Calculated properties

crystal & symmetry & system & functional & remark & γ$_{surf}$ [J/m^2] & lab value \\
\hline
rhombohedral Zn$_{3}$Cd$_{2}$S$_{4}$Se & R3m, no. 160 & (11-20)-oriented surface, 8.0 Å thick film & PET-OMat-S+D3(BJ) (machine-learned potential) & - & 0.52 & - \\
tetragonal GaMnNi$_{2}$ & I4/mmm, no. 139 & (100)-oriented surface, 7.5 Å thick film & LDA & doubtful: it includes the strain energy of another functional's geometry & 2.35 & - \\
orthorhombic MoW & Cmmm, no. 65 & (100)-oriented surface, 4.8 Å thick film & GGA-PBE & - & 3.81 & - \\
β-Ag$_{2}$Se & - & (001)-oriented surface, 15.4 Å thick film & GGA-PBE & - & 0.28 & - \\
rutile-type IrO$_{2}$ & - & (001)-oriented surface, 9.5 Å thick film & GGA-PBE & - & 2.45 & - \\
orthorhombic ZnCd$_{2}$STe$_{2}$ & Imm2, no. 44 & (010)-oriented surface, 4.3 Å thick film & MACE-MPA-0 (machine-learned potential) & - & 0.16 & - \\
monoclinic GaInO$_{3}$ & - & (100)-oriented surface, 12.7 Å thick film & RPBE & doubtful: it includes the strain energy of another functional's geometry & 0.22 & - \\
4H-Ag & P63/mmc & (0001) surface, 11.9 Å film & RPBE & - & 0.52 & Ag (Fm-3m): mean surface energy 1.13 J/m² (solid-vapor interface) \\